r2SCAN run on Sc2YNa3Se6 (C2/m, No. 12) finished: mean Bader atomic volume of sodium = 9.5 Å3, mean Bader atomic volume of yttrium = 14.9 Å3, mean Bader atomic volume of scandium = 10.9 Å3, mean Bader atomic volume of selenium = 36.9 Å3
r2SCAN run on La3WO9B (P6_3, No. 173) finished: DOS effective mass m_d* of the conduction band = 5.0 m0, N_C (300 K) = 2.8e+20 cm^-3, energy distance from the lowest conduction band to the next = 0.06 eV, hole mass = 9.4 m0, DOS effective mass m*_DOS (holes) = 17 m0, 300 K effective density of valence-band states N_V = 1.8e+21 cm^-3